Relaxed structures from a DFT study of these cases:
- Al on Si's site with added H near the interface of nitrided SiO2 on 4H-SiC(11-20)
- Al on Si's site near the interface of nitrided SiO2 on 4H-SiC(11-20)

They can include metastable forms and reference structures, such as a clean host or a free molecule. Learned potentials proposed many of the starting structures, and made any amorphous part.

A periodic cell (AlC68H5N12O60Si106, charge +1, net moment 1 μB), relaxed in r2SCAN:
252
Lattice="10.6618 0 0 0 10.0772 0 0.2082 1.0451 27.3764" pbc="T T T"
Si 2.624 0.177 0.589
C 2.713 2.138 0.556
Si 0.938 2.888 0.626
Si 8.005 0.408 0.718
Si 9.938 5.395 0.671
Si 6.185 7.825 0.701
C 6.291 9.698 0.696
Si 6.257 2.862 0.774
N 0.863 4.651 0.849
Si 4.576 5.295 0.767
Si 0.923 7.85 0.764
N 0.994 9.613 0.848
N 7.842 2.159 0.907
N 6.2 4.615 0.893
N 4.612 7.047 0.903
N 9.998 7.144 0.897
C 0.03 2.136 2.129
C 8.923 4.676 2.12
C 7.192 7.181 2.148
C 3.607 9.668 2.125
Si 0.064 0.247 2.163
Si 5.364 0.273 2.191
C 5.336 2.155 2.241
Si 3.571 2.753 2.192
Si 8.901 2.786 2.168
C 3.571 4.65 2.214
Si 1.807 5.282 2.194
Si 7.153 5.294 2.188
C 1.861 7.162 2.217
Si 3.633 7.762 2.2
Si 8.967 7.808 2.172
C 8.95 9.709 2.154
Si 2.709 0.228 3.703
Si 8.059 0.257 3.727
C 2.683 2.127 3.723
C 8.053 2.16 3.748
Si 0.906 2.76 3.714
C 0.923 4.653 3.744
Si 9.809 5.292 3.717
C 9.818 7.192 3.746
Si 0.946 7.803 3.748
Si 6.286 7.808 3.723
C 0.927 9.695 3.739
C 6.275 9.7 3.725
Si 6.259 2.776 3.755
C 6.273 4.669 3.755
Si 4.481 5.283 3.752
C 4.505 7.184 3.762
Si 0.052 0.249 5.277
Si 5.385 0.249 5.265
C 0.04 2.142 5.274
C 5.371 2.143 5.286
Si 3.587 2.759 5.268
Si 8.926 2.77 5.284
C 3.594 4.649 5.286
C 8.929 4.66 5.272
Si 1.813 5.282 5.277
Si 7.151 5.292 5.282
C 1.83 7.178 5.285
C 7.164 7.185 5.269
Si 3.61 7.806 5.284
Si 8.939 7.81 5.28
C 3.603 9.694 5.263
C 8.935 9.698 5.278
C 2.708 2.141 6.819
C 8.039 2.146 6.83
Si 0.929 2.765 6.812
Si 6.258 2.769 6.819
C 0.933 4.654 6.822
C 6.265 4.658 6.824
Si 4.484 5.285 6.818
Si 9.817 5.288 6.812
C 4.493 7.18 6.824
C 9.827 7.182 6.819
Si 0.944 7.807 6.819
Si 6.27 7.81 6.805
C 0.938 9.694 6.828
C 6.267 9.696 6.811
Si 2.716 10.325 6.811
Si 8.046 10.329 6.817
C 7.163 7.183 8.333
C 5.374 2.143 8.355
C 10.707 2.142 8.359
Si 3.595 2.766 8.361
Si 8.927 2.766 8.366
C 3.6 4.654 8.359
C 8.932 4.655 8.358
Si 1.821 5.285 8.354
Si 7.152 5.291 8.356
C 1.832 7.179 8.353
Si 3.613 7.808 8.366
Si 8.939 7.807 8.355
C 3.603 9.695 8.36
C 8.938 9.695 8.365
Si 5.384 10.327 8.35
Si 10.715 10.327 8.371
C 2.708 2.14 9.911
C 8.04 2.144 9.915
Si 0.93 2.761 9.898
Si 6.256 2.773 9.89
C 0.935 4.65 9.895
C 6.269 4.656 9.895
Si 4.491 5.285 9.895
Si 9.817 5.284 9.896
C 4.505 7.182 9.903
C 9.839 7.178 9.884
Si 0.954 7.806 9.893
Si 6.288 7.805 9.894
C 0.942 9.693 9.927
C 6.273 9.697 9.886
Si 2.722 10.324 9.911
Si 8.049 10.327 9.902
C 10.708 2.138 11.442
C 5.375 2.169 11.421
C 8.93 4.647 11.448
C 3.614 4.658 11.43
Si 1.831 5.276 11.425
Si 7.148 5.293 11.434
C 1.837 7.182 11.411
C 7.219 7.154 11.355
Si 8.957 7.798 11.429
Si 5.392 10.344 11.422
Si 3.59 2.775 11.452
Si 8.925 2.761 11.459
Si 3.628 7.8 11.461
C 3.604 9.702 11.459
C 8.948 9.695 11.461
Si 10.723 10.323 11.478
Si 8.018 10.348 12.947
C 2.673 2.151 13.04
C 8.033 2.153 13.042
Si 0.908 2.737 13
Si 6.242 2.789 12.985
C 0.937 4.636 12.976
C 6.269 4.677 13.022
Si 4.467 5.3 12.996
Si 9.847 5.275 12.963
C 4.46 7.149 13.008
C 9.893 7.177 12.955
Si 1.002 7.785 12.982
Al 6.31 7.804 13.036
C 6.284 9.787 12.952
Si 2.719 10.346 13.012
C 0.945 9.677 13.089
N 10.6 2.012 14.325
N 5.225 2.171 14.276
N 3.49 4.628 14.315
N 1.983 7.114 14.27
Si 1.89 5.368 14.421
N 7.38 7.088 14.386
N 8.988 9.582 14.427
Si 5.357 10.488 14.376
Si 9.014 2.772 14.536
Si 3.641 2.885 14.485
Si 7.251 5.355 14.502
Si 8.966 7.694 14.464
Si 3.578 7.821 14.483
C 3.66 9.696 14.494
C 9.022 4.654 14.562
Si 10.693 10.368 14.583
H 8.439 9.857 15.254
H 3.153 10.052 15.402
O 6.389 10.141 15.584
O 0.951 5.101 15.743
H 8.443 2.226 15.792
O 6.466 4.85 15.823
O 9.752 7.087 15.765
Si 10.02 5.459 15.945
O 4.172 7.308 15.902
O 3.129 2.521 16.005
O 0.438 9.91 16.101
O 4.147 4.675 17.131
Si 5.735 5.024 17.239
Si 6.381 10.023 17.179
Si 3.318 3.32 17.427
O 9.547 5.017 17.421
Si 4.636 7.575 17.424
O 5.136 9.104 17.603
O 7.792 9.366 17.565
O 5.849 6.552 17.741
Si 0.545 9.977 17.749
O 6.383 1.413 17.79
O 0.386 1.448 18.134
O 1.883 3.582 18.09
O 6.387 3.993 18.288
O 1.971 9.435 18.27
O 4.196 2.498 18.523
O 3.428 7.325 18.463
O 10.08 9.14 18.569
Si 5.802 2.56 18.747
Si 0.941 2.662 19.035
Si 9.869 5.011 19.01
Si 8.525 9.281 19.011
O 0.425 6.043 19.314
Si 2.756 8.499 19.349
O 10.317 3.53 19.476
O 7.877 8.012 19.765
O 8.605 5.486 19.908
O 8.254 10.584 19.939
O 3.962 9.299 20.061
O 6.281 2.307 20.248
O 1.82 2.138 20.276
O 1.781 7.91 20.497
Si 0.65 6.791 20.74
Si 8.418 6.865 20.764
Si 7.201 1.191 20.979
O 9.887 7.412 21.216
Si 4.564 9.765 21.485
O 6.152 10.124 21.471
O 3.749 1.028 21.84
Si 2.354 1.821 21.754
O 1.027 5.714 21.893
O 7.449 6.634 22.024
O 8.06 1.954 22.122
O 1.175 0.961 22.47
O 4.291 8.571 22.539
O 2.646 3.16 22.621
O 9.684 4.112 22.638
O 7.004 4.218 22.925
Si 8.327 3.277 23.034
Si 0.178 5.153 23.16
Si 6.833 5.793 23.284
O 5.297 6.298 23.556
Si 4.933 7.874 23.844
O 10.175 6.366 23.967
O 6.384 8.53 24.054
Si 1.018 10.839 24.067
Si 2.312 3.389 24.188
O 1.204 4.545 24.24
O 10.129 10.717 24.435
O 1.905 9.583 24.523
O 8.582 2.792 24.566
O 7.685 5.982 24.66
O 1.644 2.057 24.817
O 8.88 8.261 25.043
O 7.553 10.527 25.013
O 3.599 3.744 25.081
Si 9.09 6.661 25.105
O 4.005 8.217 25.14
Si 8.89 1.335 25.187
Si 7.425 8.937 25.19
Si 2.846 9.17 25.766
Si 4.037 3.999 26.608
O 9.526 6.127 26.574
O 6.901 8.402 26.619
O 3.387 10.491 26.613
O 9.164 1.323 26.777
O 5.588 3.48 26.826
H 0.398 3.621 26.773
O 4.101 5.627 26.839
O 1.882 8.369 26.796
H 5.962 11.09 27.18

A periodic cell (AlC68H5N12O60Si106, charge +1, net moment 1 μB), relaxed in r2SCAN:
252
Lattice="10.6618 0 0 0 10.0772 0 0.2082 1.0451 27.3764" pbc="T T T"
Si 2.629 0.176 0.589
C 2.719 2.138 0.557
Si 0.944 2.889 0.628
Si 8.01 0.407 0.721
Si 9.945 5.394 0.676
Si 6.19 7.824 0.701
C 6.296 9.698 0.695
Si 6.265 2.862 0.775
N 0.87 4.651 0.849
Si 4.582 5.295 0.769
Si 0.927 7.85 0.764
N 0.999 9.613 0.846
N 7.849 2.158 0.905
N 6.206 4.615 0.892
N 4.617 7.046 0.901
N 10.002 7.144 0.895
C 0.036 2.137 2.129
C 8.928 4.676 2.121
C 7.197 7.181 2.146
C 3.612 9.668 2.123
Si 0.069 0.248 2.163
Si 5.369 0.273 2.191
C 5.342 2.156 2.24
Si 3.577 2.753 2.194
Si 8.907 2.786 2.169
C 3.576 4.651 2.214
Si 1.813 5.282 2.195
Si 7.158 5.294 2.189
C 1.867 7.163 2.216
Si 3.638 7.763 2.2
Si 8.971 7.809 2.173
C 8.956 9.71 2.154
Si 2.714 0.229 3.703
Si 8.063 0.258 3.727
C 2.688 2.128 3.724
C 8.058 2.161 3.747
Si 0.912 2.762 3.715
C 0.928 4.654 3.744
Si 9.814 5.293 3.718
C 9.823 7.193 3.745
Si 0.95 7.804 3.747
Si 6.291 7.81 3.722
C 0.932 9.697 3.736
C 6.279 9.701 3.723
Si 6.264 2.777 3.756
C 6.278 4.671 3.754
Si 4.486 5.284 3.753
C 4.509 7.185 3.761
Si 0.056 0.251 5.276
Si 5.39 0.251 5.265
C 0.045 2.144 5.274
C 5.375 2.146 5.285
Si 3.592 2.761 5.269
Si 8.931 2.772 5.284
C 3.598 4.651 5.287
C 8.933 4.661 5.271
Si 1.818 5.283 5.277
Si 7.155 5.294 5.282
C 1.834 7.18 5.284
C 7.168 7.187 5.267
Si 3.614 7.809 5.283
Si 8.943 7.813 5.279
C 3.608 9.696 5.262
C 8.939 9.7 5.275
C 2.712 2.144 6.82
C 8.043 2.149 6.828
Si 0.933 2.767 6.813
Si 6.262 2.772 6.819
C 0.936 4.656 6.821
C 6.269 4.661 6.823
Si 4.488 5.287 6.819
Si 9.821 5.291 6.811
C 4.496 7.183 6.824
C 9.831 7.185 6.816
Si 0.947 7.81 6.817
Si 6.275 7.814 6.803
C 0.943 9.697 6.825
C 6.271 9.7 6.809
Si 2.72 10.328 6.811
Si 8.051 10.332 6.815
C 7.167 7.187 8.329
Si 5.389 10.332 8.349
C 5.378 2.147 8.354
C 10.71 2.145 8.359
Si 3.599 2.769 8.363
Si 8.93 2.769 8.368
C 3.603 4.658 8.361
C 8.934 4.659 8.356
Si 1.823 5.288 8.353
Si 7.156 5.295 8.355
C 1.837 7.182 8.35
Si 3.617 7.812 8.364
Si 8.942 7.813 8.354
C 3.608 9.699 8.361
C 8.942 9.7 8.358
Si 10.719 10.33 8.369
C 2.711 2.145 9.915
C 8.042 2.149 9.915
Si 0.93 2.763 9.902
Si 6.261 2.777 9.89
C 0.936 4.653 9.892
C 6.27 4.661 9.893
Si 4.495 5.29 9.895
Si 9.817 5.287 9.896
C 4.508 7.186 9.902
C 9.844 7.182 9.878
Si 0.956 7.812 9.889
Si 6.295 7.812 9.891
C 0.949 9.697 9.922
C 6.278 9.702 9.882
Si 2.727 10.329 9.913
Si 8.057 10.331 9.905
C 7.226 7.16 11.348
C 10.711 2.139 11.443
C 5.38 2.176 11.421
C 8.93 4.648 11.445
C 3.613 4.661 11.435
Si 1.828 5.28 11.418
Si 7.154 5.301 11.429
C 1.839 7.186 11.409
Si 3.627 7.81 11.447
Si 8.963 7.813 11.43
C 8.947 9.706 11.447
Si 5.411 10.35 11.425
Si 3.595 2.775 11.456
Si 8.924 2.757 11.468
C 3.616 9.711 11.464
Si 10.722 10.322 11.477
Si 0.894 2.723 13.013
Si 6.257 2.793 12.983
C 0.93 4.63 12.963
C 6.271 4.687 13.024
Si 4.476 5.308 12.983
Si 9.841 5.292 12.957
C 4.475 7.156 13.001
C 9.885 7.179 12.954
Si 0.976 7.805 12.964
Al 6.327 7.822 13.025
C 6.299 9.799 12.95
Si 2.718 10.346 13.018
Si 8.07 10.323 13.023
C 2.677 2.16 13.058
C 8.037 2.157 13.05
C 0.962 9.689 13.082
N 10.59 2.011 14.332
N 5.223 2.185 14.273
N 3.492 4.672 14.349
N 1.966 7.122 14.261
Si 1.85 5.371 14.39
N 7.382 7.116 14.384
Si 3.535 7.838 14.389
N 9.024 9.587 14.356
Si 5.377 10.499 14.368
Si 9.01 2.778 14.546
Si 3.648 2.899 14.487
Si 7.278 5.389 14.481
Si 8.957 7.817 14.474
C 3.676 9.68 14.527
C 9.027 4.672 14.556
Si 10.607 10.336 14.571
H 3.145 10.042 15.418
O 6.394 10.197 15.582
O 0.943 5.133 15.737
H 8.43 2.281 15.814
O 6.481 4.888 15.817
O 9.746 7.129 15.754
Si 10.005 5.509 15.925
H 3.957 6.113 15.857
O 4.109 7.1 15.913
O 3.158 2.549 16.021
O 0.466 9.9 16.082
O 4.2 4.698 17.133
Si 6.388 9.988 17.147
Si 5.819 4.981 17.258
Si 3.333 3.342 17.437
O 9.541 5.069 17.412
Si 4.664 7.523 17.509
O 5.09 9.049 17.451
O 7.735 9.283 17.611
Si 0.544 9.973 17.716
O 5.881 6.517 17.782
O 6.323 1.323 17.869
O 0.447 1.45 18.113
O 1.903 3.623 18.096
O 6.45 3.926 18.274
O 1.959 9.391 18.264
O 3.423 7.284 18.482
O 4.205 2.55 18.552
O 10.068 9.171 18.561
Si 5.808 2.526 18.779
Si 0.952 2.676 19.018
Si 9.874 5.027 18.994
Si 8.519 9.279 19.025
O 0.438 6.046 19.322
O 10.314 3.535 19.434
Si 2.744 8.488 19.358
O 7.892 8.022 19.819
O 8.616 5.495 19.909
O 8.252 10.596 19.939
O 3.993 9.262 20.029
O 1.816 2.169 20.277
O 6.283 2.319 20.286
O 1.796 7.897 20.521
Si 0.662 6.775 20.758
Si 8.436 6.859 20.791
Si 7.207 1.186 20.994
O 9.906 7.399 21.243
Si 4.569 9.746 21.469
O 6.153 10.114 21.464
Si 2.353 1.821 21.747
O 3.737 1.004 21.793
O 1.039 5.691 21.9
O 7.462 6.615 22.043
O 8.065 1.938 22.142
O 1.177 0.964 22.466
O 4.295 8.556 22.526
O 2.674 3.144 22.627
O 9.687 4.098 22.638
O 7.006 4.204 22.938
Si 8.332 3.266 23.047
Si 0.182 5.136 23.168
Si 6.836 5.779 23.301
O 5.3 6.291 23.558
Si 4.936 7.868 23.841
O 10.176 6.347 23.972
O 6.386 8.527 24.048
Si 1.024 10.833 24.065
Si 2.327 3.377 24.192
O 1.212 4.527 24.241
O 10.137 10.713 24.435
O 1.913 9.576 24.512
O 8.593 2.788 24.578
O 7.686 5.969 24.674
O 1.656 2.046 24.817
O 8.881 8.251 25.034
O 7.562 10.521 25.005
O 3.611 3.74 25.083
Si 9.093 6.652 25.112
O 4.007 8.215 25.133
Si 8.898 1.327 25.193
Si 7.428 8.932 25.187
Si 2.849 9.168 25.765
Si 4.044 3.998 26.613
O 9.532 6.124 26.578
O 6.903 8.402 26.616
O 3.39 10.489 26.61
O 9.17 1.311 26.78
O 5.596 3.479 26.826
H 0.405 3.621 26.773
O 4.108 5.626 26.838
O 1.882 8.37 26.791
H 5.967 11.091 27.18

A periodic cell (AlC68H5N12O60Si106), relaxed in r2SCAN:
252
Lattice="10.6618 0 0 0 10.0772 0 0.2082 1.0451 27.3764" pbc="T T T"
Si 2.629 0.176 0.599
C 2.718 2.136 0.56
Si 0.943 2.887 0.635
Si 8.009 0.406 0.727
Si 9.945 5.392 0.68
Si 6.191 7.822 0.71
C 6.296 9.695 0.7
Si 6.262 2.86 0.781
N 0.87 4.65 0.849
Si 4.582 5.292 0.776
Si 0.929 7.848 0.771
N 0.999 9.611 0.849
N 7.848 2.157 0.906
N 6.207 4.612 0.894
N 4.617 7.045 0.903
N 10.003 7.143 0.896
C 0.036 2.134 2.131
C 8.928 4.674 2.121
C 7.198 7.178 2.148
C 3.612 9.665 2.127
Si 0.069 0.245 2.17
Si 5.37 0.27 2.199
C 5.342 2.153 2.243
Si 3.577 2.751 2.201
Si 8.906 2.784 2.174
C 3.577 4.648 2.217
Si 1.813 5.279 2.201
Si 7.159 5.291 2.195
C 1.868 7.16 2.219
Si 3.639 7.759 2.207
Si 8.973 7.805 2.179
C 8.956 9.707 2.156
Si 2.714 0.225 3.711
Si 8.063 0.255 3.735
C 2.688 2.125 3.725
C 8.058 2.158 3.748
Si 0.913 2.759 3.721
C 0.929 4.651 3.746
Si 9.816 5.29 3.725
C 9.824 7.191 3.747
Si 6.292 7.805 3.73
C 0.932 9.693 3.739
C 6.28 9.698 3.727
Si 6.265 2.774 3.762
C 6.279 4.667 3.756
Si 4.489 5.281 3.76
C 4.511 7.182 3.764
Si 0.951 7.8 3.754
Si 0.055 0.246 5.283
Si 5.389 0.246 5.272
C 0.045 2.14 5.274
C 5.376 2.142 5.287
Si 3.595 2.758 5.274
Si 8.933 2.769 5.288
C 3.599 4.648 5.288
C 8.933 4.658 5.272
Si 1.821 5.28 5.283
Si 7.158 5.29 5.288
C 1.836 7.177 5.286
C 7.17 7.185 5.269
Si 3.615 7.803 5.29
Si 8.944 7.806 5.284
C 3.608 9.692 5.264
C 8.94 9.696 5.278
C 2.712 2.139 6.819
C 8.043 2.144 6.827
Si 0.936 2.764 6.815
Si 6.265 2.768 6.823
C 0.936 4.652 6.822
C 6.269 4.657 6.824
Si 4.492 5.284 6.824
Si 9.825 5.288 6.816
C 4.499 7.18 6.825
C 9.831 7.182 6.818
Si 0.946 7.803 6.822
Si 6.275 7.806 6.808
C 0.942 9.692 6.827
C 6.271 9.694 6.811
Si 2.718 10.323 6.816
Si 8.048 10.327 6.82
C 7.162 7.185 8.334
C 5.377 2.142 8.354
C 10.709 2.14 8.356
Si 3.602 2.766 8.362
Si 8.932 2.767 8.366
C 3.603 4.654 8.36
C 8.934 4.655 8.357
Si 1.828 5.285 8.357
Si 7.157 5.293 8.359
C 1.839 7.18 8.351
Si 3.615 7.803 8.367
Si 8.939 7.801 8.353
C 3.606 9.694 8.36
C 8.939 9.693 8.363
Si 5.384 10.324 8.352
Si 10.715 10.324 8.37
C 2.708 2.14 9.909
C 8.04 2.142 9.911
Si 0.933 2.761 9.896
Si 6.259 2.775 9.889
C 0.935 4.649 9.893
C 6.27 4.656 9.894
Si 4.497 5.288 9.897
Si 9.822 5.286 9.894
C 4.505 7.184 9.906
C 9.846 7.18 9.879
Si 0.951 7.8 9.886
Si 6.292 7.797 9.894
C 0.942 9.691 9.923
C 6.273 9.694 9.886
Si 2.72 10.321 9.909
Si 8.046 10.325 9.898
C 10.706 2.135 11.438
C 5.374 2.168 11.418
Si 3.591 2.777 11.447
C 8.927 4.645 11.443
C 3.612 4.66 11.43
Si 1.832 5.278 11.421
Si 7.152 5.305 11.43
C 1.832 7.183 11.41
C 7.213 7.16 11.364
Si 8.945 7.787 11.409
Si 5.389 10.341 11.418
Si 8.925 2.763 11.451
Si 3.623 7.794 11.46
C 3.601 9.701 11.457
C 8.944 9.691 11.455
Si 10.717 10.319 11.47
C 9.883 7.176 12.949
Si 8.009 10.344 12.934
C 2.668 2.15 13.037
C 8.029 2.151 13.036
Si 0.904 2.737 12.992
Si 6.238 2.793 12.979
C 0.931 4.635 12.973
C 6.264 4.677 13.021
Si 4.466 5.309 12.995
Si 9.842 5.275 12.953
C 4.456 7.154 13.012
Si 0.991 7.778 12.974
Al 6.306 7.792 13.011
C 6.277 9.787 12.952
Si 2.713 10.344 13.005
C 0.94 9.674 13.084
N 10.595 2.011 14.322
N 5.218 2.174 14.274
N 3.482 4.63 14.316
N 1.96 7.116 14.277
Si 1.88 5.372 14.415
N 7.365 7.088 14.396
N 8.982 9.58 14.421
Si 5.347 10.488 14.365
Si 9.008 2.77 14.525
Si 3.635 2.888 14.475
Si 7.242 5.359 14.495
Si 8.951 7.687 14.451
Si 3.562 7.815 14.466
C 3.651 9.695 14.49
C 9.014 4.652 14.557
Si 10.683 10.365 14.569
H 8.43 9.857 15.244
H 3.141 10.054 15.394
O 6.376 10.15 15.585
O 0.943 5.093 15.742
H 8.441 2.225 15.785
O 6.466 4.842 15.825
O 9.741 7.084 15.76
Si 10.013 5.457 15.93
O 4.149 7.311 15.902
O 3.124 2.522 16.002
O 0.426 9.917 16.099
O 4.142 4.678 17.136
Si 5.731 5.027 17.231
Si 6.369 10.024 17.174
Si 3.314 3.322 17.417
O 9.545 5.021 17.418
Si 4.626 7.575 17.413
O 5.129 9.103 17.608
O 7.78 9.368 17.567
O 5.84 6.554 17.738
Si 0.537 9.979 17.739
O 6.377 1.408 17.804
O 0.383 1.447 18.145
O 1.882 3.584 18.093
O 6.378 3.998 18.291
O 1.961 9.434 18.269
O 4.189 2.501 18.521
O 3.428 7.327 18.469
O 10.073 9.146 18.569
Si 5.793 2.564 18.744
Si 0.94 2.666 19.034
Si 9.869 5.015 19
Si 8.518 9.287 19.006
O 0.424 6.047 19.312
Si 2.752 8.503 19.344
O 10.318 3.536 19.478
O 7.875 8.019 19.771
O 8.607 5.492 19.907
O 8.249 10.589 19.939
O 3.95 9.31 20.062
O 1.817 2.148 20.282
O 6.273 2.316 20.25
O 1.78 7.913 20.498
Si 0.65 6.794 20.738
Si 8.42 6.869 20.761
Si 7.195 1.199 20.974
O 9.887 7.414 21.218
Si 4.56 9.77 21.483
O 6.147 10.13 21.47
O 3.747 1.032 21.848
Si 2.352 1.827 21.758
O 1.026 5.717 21.892
O 7.452 6.635 22.024
O 8.055 1.96 22.119
O 1.174 0.967 22.475
O 4.294 8.573 22.536
O 2.648 3.164 22.627
O 9.685 4.113 22.641
O 7.005 4.222 22.927
Si 8.326 3.278 23.035
Si 0.178 5.157 23.161
Si 6.836 5.798 23.287
O 5.299 6.302 23.555
Si 4.934 7.878 23.844
O 10.173 6.369 23.966
O 6.386 8.532 24.053
Si 1.018 10.843 24.073
Si 2.314 3.394 24.195
O 1.206 4.551 24.24
O 10.129 10.721 24.435
O 1.909 9.589 24.524
O 8.582 2.791 24.566
O 7.688 5.985 24.661
O 1.641 2.063 24.819
O 8.881 8.264 25.041
O 7.554 10.528 25.006
O 3.602 3.747 25.087
Si 9.094 6.664 25.112
O 4.003 8.221 25.136
Si 8.889 1.336 25.192
Si 7.425 8.939 25.194
Si 2.848 9.174 25.773
Si 4.04 3.998 26.619
O 9.534 6.129 26.575
O 6.9 8.404 26.619
O 3.39 10.495 26.613
O 9.163 1.319 26.778
O 5.593 3.479 26.827
H 0.407 3.621 26.776
O 4.108 5.627 26.841
O 1.882 8.371 26.794
H 5.966 11.088 27.186
